HSE06 gives a (001)-cut slab of Hf₂Pd₂Au (around 10 Å in thickness, indices relative to the ordered structure's axes, outermost Au exchanged for Ni) a density of states within about 0.2 eV of the Fermi level of 0.428 states/eV per atom.
r2SCAN+SOC predicts that the (100) surface of LaZr2Ir2 (I4/mmm) (4.5 Å film) has a density of states within about 0.2 eV of the Fermi level of 0.979 states/eV per atom.
PBEsol predicts that a (112̄0)-oriented surface of La₂Y₃ (No. 166) (7.2 Å slab) has a density of states within about 0.2 eV of the Fermi level of 1.627 states/eV per atom.
HSE06 gives a (001)-oriented surface of La₂Ni₃Si₂ (No. 12) (17.8 Å slab) a density of states within about 0.2 eV of the Fermi level of 0.510 states/eV per atom.
WC predicts that a (110)-cut slab of InGaBi₂ (film thickness ~13 Å, plane indexed on the ordered lattice) (remark: doubtful) has a density of states within about 0.2 eV of the Fermi level of 0.409 states/eV per atom.
PBEsol+D3(BJ) gives a (101̄1)-oriented surface of Ca₄Ga₂Al (No. 166) (8.7 Å slab) a density of states within about 0.2 eV of the Fermi level of 1.226 states/eV per atom.
r2SCAN+SOC predicts that the (10-10) surface of Zr6Ga2Al (P-62m) (19.5 Å film) has a density of states within about 0.2 eV of the Fermi level of 1.250 states/eV per atom.
r2SCAN+SOC predicts that the (100) surface of CrSi (P4/nmm) (10.5 Å film) (remark: doubtful) has a density of states within about 0.2 eV of the Fermi level of 0.486 states/eV per atom, a largest spin moment on one atom of 3.398 μB and a largest orbital moment on one atom, in size of 0.016 μB.
optPBE-vdW predicts that a (100) film of BaAg2Ge2 (about 9 Å thick) (remark: doubtful) has a density of states within about 0.2 eV of the Fermi level of 0.438 states/eV per atom.
r2SCAN+SOC predicts that WPt₅ (No. 65) has a density of states within about 0.2 eV of the Fermi level of 0.811 states/eV per atom.
r2SCAN+SOC predicts that the (001) surface of Pt8Sn (I4/mmm) (5.9 Å film) has a density of states within about 0.2 eV of the Fermi level of 1.070 states/eV per atom.
r2SCAN predicts that a (100)-oriented surface of IrPdGe₂ (No. 31) (7.3 Å slab) has a density of states within about 0.2 eV of the Fermi level of 0.473 states/eV per atom.
PBEsol gives the (010) surface of LaZn5Ga2 (Immm) (14.1 Å film) a density of states within about 0.2 eV of the Fermi level of 0.314 states/eV per atom.
WC gives a (001)-oriented surface of WNi₈ (No. 139) (7.1 Å slab) a density of states within about 0.2 eV of the Fermi level of 1.597 states/eV per atom.
PBEsol gives Cr₄Ga (No. 87) a density of states within about 0.2 eV of the Fermi level of 0.701 states/eV per atom, a shear modulus (Hill average) of 124.7 GPa, a Young's modulus (Hill average) of 319.5 GPa, an elastic constant C11 of 406.5 GPa, an elastic constant C12 of 149.1 GPa and an elastic constant C13 of 167.3 GPa.
WC gives the (10-10) surface of ReB2-type RuB2 (P63/mmc) (5.0 Å film) (remark: doubtful) a density of states within about 0.2 eV of the Fermi level of 0.321 states/eV per atom.